DFT results

1. C (1 1 1) surface in Fd-3m, cubic, H-passivated thin film, t = 12.3 Å: PET-OMat-S (machine-learned potential) surface energy relative to the bulk and H2 molecules -0.997 J/m²
2. In3Ga3S3TeSe2, ultrathin sheet: GGA-PBEsol mean distance to the nearest neighbour 2.507 Å, height between the outermost atoms 5.141 Å, lattice constant a 6.656 Å, mean distance from Se to its 3 nearest neighbours 2.468 Å, mean distance from Te to its 3 nearest neighbours 2.653 Å
3. ordered CoAl0.25Ga0.75 in Im-3m, cubic: r²SCAN density of states within about 0.4 eV of the Fermi level 0.465 states/eV per atom, shear modulus (Hill average) 97.67 GPa, Young's modulus (Hill average) 252.4 GPa, highest zone-centre vibration of the computed cell 356.9 cm⁻¹, energy of mixing from CoGa and CoAl in the Pm-3m structure -1.154 meV/atom, Poisson's ratio (Hill average) 0.292
4. YNbO4 (0 0 1) surface in P2/c, monoclinic, 7.9-Å-thick slab: PW91 ionization potential 7.07 eV
5. LiGaSe2 (11-20) surface in R3m, rhombohedral, 16.2-Å-thick slab: GGA-PBE surface energy 0.18 J/m²
6. L12 HfIr3, point defect Zr_Hf, substitution level 1/8: GGA-PBEsol density of states within about 0.4 eV of the Fermi level 0.728 states/eV per atom
7. ordered Mg0.25Zn0.75S (11-20) surface in P3m1, trigonal, 9.6-Å-thick slab: RPBE (remark: doubtful: it includes the strain energy of another functional's geometry) surface energy 0.35 J/m²
8. Nb2WMo2 in C2/m, monoclinic: PET-MAD-S 1.6 (machine-learned potential) volume 16.7 Å³ per atom
9. Si3C in R-3m, neutral Si vacancy (next to 3 C), 32-atom cell, Si-rich: GGA-PBEsol formation energy 3.84 eV
10. ScNbB2 in Pmn21, orthorhombic, neutral point defect V_Sc, 32-atom cell, μi = μi(pure element): PET-MAD-S 1.6 (machine-learned potential) formation energy 4.04 eV
11. fluorite-type PtGa2, neutral point defect V_Ga, Pt-rich case, periodic cell with 24 atoms: r²SCAN (remark: doubtful) formation energy 0.42 eV
12. AgAl in P3m1, trigonal, neutral point defect V_Ag (site 1 of 4), 32-atom supercell: GGA-PBEsol mean outward shift of the defect site's first shell of neighbours -0.028 Å, largest shift of a host atom 0.075 Å
13. ordered WS1.5Se0.5 in P2/m, monoclinic: LDA (remark: doubtful) mean electron effective mass 0.56 electron masses
14. CoNiB2 (1 0 0) surface in Pmn21, orthorhombic, 8.9-Å-thick slab: LDA density of states within about 0.2 eV of the Fermi level 0.556 states/eV per atom
15. CdZnO2 in R3m, (11-20) surface, 5.0 Å film: MACE-MPA-0+D3(BJ) (machine-learned potential) surface energy 0.97 J/m²
16. HfZrN2 in Pmmn: GGA-PBE density of states within about 0.2 eV of the Fermi level 0.241 states/eV per atom, shear modulus (Hill average) 154.7 GPa, Young's modulus (Hill average) 385.2 GPa, Poisson's ratio (Hill average) 0.245, longitudinal speed of sound in a polycrystal 6.657 km/s, transverse speed of sound in a polycrystal 3.869 km/s